{"compound": "Cs2GeSi", "space_group": "I-4c2", "method": "r2SCAN", "bulk modulus [GPa]": 15}
{"compound": "LaGaN2", "space_group": "P3121", "method": "r2SCAN", "bulk modulus [GPa]": 144}
{"compound": "CoPd2Be15", "space_group": "P3m1", "method": "r2SCAN", "bulk modulus [GPa]": 154}
{"compound": "KCd4P3", "space_group": "R-3m", "method": "r²SCAN+rVV10", "bulk modulus [GPa]": 47}
{"compound": "intermetallic ScMgAl2", "space_group": "I4/mmm", "method": "r²SCAN+rVV10", "bulk modulus [GPa]": 74}
{"compound": "magnesium indium nitride MgIn3N4", "space_group": "P-43m", "method": "r2SCAN", "bulk modulus [GPa]": 128}
{"compound": "chromium aluminum germanide Cr2AlGe3", "space_group": "C2", "method": "r2SCAN", "bulk modulus [GPa]": 74}
{"compound": "CsCuHfTe3", "space_group": "P21/m", "method": "r²SCAN+rVV10", "bulk modulus [GPa]": 28}
{"compound": "PbDyBi3Si3O13", "space_group": "P3", "method": "r2SCAN", "bulk modulus [GPa]": 79}
{"compound": "silver palladium aluminum oxide AgPdAl2O4", "space_group": "R-3m", "method": "r2SCAN", "bulk modulus [GPa]": 189}
{"compound": "Ga7GeO12", "space_group": "R-3", "method": "r2SCAN", "bulk modulus [GPa]": 201}
{"compound": "potassium indium telluride KIn5Te6", "space_group": "P-3m1", "method": "r²SCAN+rVV10", "bulk modulus [GPa]": 42}
{"compound": "ordered ScSe0.75S0.25", "space_group": "P-3m1", "method": "r2SCAN", "bulk modulus [GPa]": 94}
{"compound": "Co3GeSi5", "space_group": "P3m1", "method": "PBEsol", "bulk modulus [GPa]": 185}
{"compound": "Sc4CO3", "space_group": "Pm-3m", "method": "r2SCAN", "bulk modulus [GPa]": 189}
{"compound": "cesium rubidium cadmium telluride CsRbCd3Te4", "space_group": "Ima2", "method": "r²SCAN+rVV10", "bulk modulus [GPa]": 20}